compound  symmetry  case  theory  remark  result
transition state of the gas-phase ligand exchange Ti(N(CH3)2)3Cp + AlCl3 → Ti(N(CH3)2)3Cl + AlCpCl2  -  singlet reaction channel  ωB97X-D3(BJ)  -  magnitude of the imaginary frequency 63 cm-1; total Hirshfeld charge on the first reactant's atoms 0.30 e
HfZrO4  No. 7  defect pair of Y incorporated on the Zr sublattice and F incorporated on the O sublattice (Y_Zr–F_O), polar orthorhombic phase, Hf and Zr in alternate (001) planes, charge +1, spin 1/2, on the O site with 1 Hf and 2 Zr at a mean 2.11 Å, about C1 symmetry, nucleus: Zr with 7 O at 1.99 to 2.27 Å, 3.11 Å from the atom with the most spin  HSE06  a lower, rearranged state exists; the isotropic part is numerically unsure by about 3 MHz; the isotropic part lacks core polarization  isotropic ⁹¹Zr hyperfine coupling a 2.70 MHz
P vacancy near the Al2O3/In-terminated InP(001) interface  -  1.9 Å into the InP from interface 2, the lower cation-terminated (001) face of InP against Al2O3, at a site bonded to 4 In  HISS  one site in one model; the defect moves or rebonds away from this site; includes a wider rearrangement of the stack; the same calculation in HSE06 missed its lab check  effective correlation energy U (charge +2) -0.03 eV; effective correlation energy U (charge +1) 0.65 eV; effective correlation energy U (charge 0) 0.12 eV
cubic CoAl  No. 221  vacancies created by randomly removing Al atoms, 24% Al-site defects, equivalent to 11.8 in every 100 lattice sites, spins initialized ferromagnetically, lattice vibrations neglected, direction-averaged  PBEsol + Kubo-Greenwood  not fully relaxed  residual resistivity of one spin channel alone (spin parallel to the starting moments) 150 μΩ cm; residual resistivity of one spin channel alone (spin antiparallel to the starting moments) 220 μΩ cm
bulk LiF  Fm-3m  etch reaction LiF(s) + Hdmae(g) → Li(dmae)(g) + HF(g) (dmae = 2-dimethylaminoethoxide)  HSE06-D3(BJ)//r2SCAN+rVV10  only r2SCAN+rVV10 has a lab check's verdict  overall reaction energy per atom removed 3.43 eV
Co(0001) (clean surface)  -  surface Co atom (bonded to 9 Co, and to N of the adsorbate; 0.2 Å above the adsorbate-free surface's top heavy atom) beside intact adsorbed N2, coverage 1.19 × 10¹⁴ cm⁻²  PBEsol ΔSCF on r2SCAN+rVV10 geometries  about the mean of a spin-split line  core-level Co 2p3/2 binding-energy shift (relative to the substrate's own line) 0.02 eV
undercoordinated C site (three Si neighbors, one dangling bond) to which Cl has been added near the boundary between Al2O3 and 4H-SiC(0001)  -  1.1 Å inside 4H-SiC from interface 2, Al2O3/4H-SiC on the (000-1) C face  HSE06  one site in one model; the passivant doesn't stay bonded at the defect; the defect moves or rebonds away from this site; its depth differs with its charge  net spin moment (charge state -2) 0.00 μB; length of the Cl atom's shortest bond, to Al (charge state -2) 2.302 Å; intrinsic atomic orbital (IAO) charge of the Cl atom (charge state -2) -0.06 e
clean (111) surface of Cu2O  -  F atom (in C5HF6O2; bonded to C; one of 6 alike) of reacted hexafluoroacetylacetone (enol) (split into C5HF6O2 (on Cu) and H (on O)), coverage 0.81 × 10¹⁴ cm⁻²  PBEsol ΔSCF on r2SCAN+rVV10 geometries  its lab check passed, but had no case like this; another termination may be more stable; the surface is metastable, as it has a lower form; includes a rearrangement of the slab; other products may be lower; less sure, as electrons probably drifted into a level that the hole pulls down  core-level F 1s binding energy (from the vacuum level of the adsorbate-free surface, calibrated to one measured line) 693.00 eV
4H-SiC  No. 186  defect pair of a missing C atom and S incorporated on the C sublattice (v_C–S_C), C_h–C_k site pair, M(q = +3) = 1 μ_B, M(q = +2) = 0 μ_B  r2SCAN  the pair isn't bound at some charges; such values missed their lab check  emission width at 0 K (electron capture at charge +3) 0.40 eV
GaAs(100)-(2×2), ending in As dimers with one H each  -  C atom (in C5H16NSi, which has no bond to the surface; bonded to 3 H and N; one of 2 alike) of reacted SiMe3(NMe2) (turned into C5H16NSi (with H from the slab, with no bond to the surface)), coverage 0.78 per nm²  PBEsol ΔSCF on r2SCAN+rVV10 geometries  its lab check passed, but had no case like this; other products may be lower  core-level C 1s binding energy (from the vacuum level of the adsorbate-free surface, calibrated to one measured line) 291.60 eV
amorphous In-Zn-O with In:Zn = 1:2  -  In atom (bonded to 5 O; to 4 O without the defect; 2.99 Å from the defect) at an O vacancy with one H 3.9 Å away (charge -1; as H on metal; the missing O was bonded to 1 In and 3 Zn; the metals nearest to the vacant site are In at 1.7 Å, Zn at 1.8 Å, In at 2.4 Å, In at 2.5 Å and Zn at 3.2 Å)  r2SCAN  not checked against measurements; a learned potential made the glass; it may ionize in a larger cell; metals trap two of the electrons, and in HSE06 such forms are almost never as stable as charge +1; includes a lasting rearrangement of the glass; without the cell's charged background, about 0.2 eV higher per unit of positive charge; with the core hole its sign may differ  initial-state In 1s binding-energy shift (relative to its element's mean in the defect-free film) -0.23 eV; initial-state In 1s binding-energy shift (relative to the same atom without the defect) -0.38 eV
reaction Ru(cymene)(chd)* + O* → Ru(chd)* + cyclo[C(CH(CH3)2)CHCHC(CH3)(O)CHCH]* on Ru(10-15)  -  chd: 1,3-cyclohexadiene, cymene: p-cymene  harmonic transition-state theory on r2SCAN+rVV10//rev-vdW-DF2  the same calculation in rev-vdW-DF2 missed its lab check on barriers; an adsorbate's ring lies on the surface, and has nearly left its metal; the barrier may be far too high, as the path may not begin at the reactant's lowest pose  log10 of the forward rate constant in s⁻¹ (200 °C, per site at unit coverages) -19.7; log10 of the forward rate constant in s⁻¹ (300 °C, per site at unit coverages) -14.1; log10 of the forward rate constant in s⁻¹ (400 °C, per site at unit coverages) -10.1